Simulation summary

N segregated to the coincidence interface between Ru(0001) and O-terminated alpha-quartz SiO2(0001), ground-state solute site, one solute per 0.82 nm² of interface, lattice-matched at 13:4 surface cells with a 13.9° twist, SiO2 strained by -0.9% and -0.9% by r2SCAN (remark: an idealized interface, with no sites tried inside the SiO2) -> closest N-Ru separation at the solute atom 1.90 Å, closest N-O separation at the solute atom 2.59 Å, q_Bader of the N solute -0.83 e, Voronoi polyhedral volume of the N solute atom 13.2 Å3
N at the coincidence interface of Ru(0001) with TiN(001), most stable site, one solute atom per 1.01 nm², matched at 16:11 surface cells, rotated by 4.3°, TiN strained by 3.1% and -0.2% by r2SCAN (remark: an idealized interface, with no sites tried inside the TiN) -> closest N-Ru separation at the solute atom 1.89 Å, closest N-Ti separation at the solute atom 1.96 Å, smallest N-N spacing around the solute, measured from the solute atom 2.33 Å, q_Bader of the N solute -1.15 e, Voronoi polyhedral volume of the N solute atom 8.6 Å3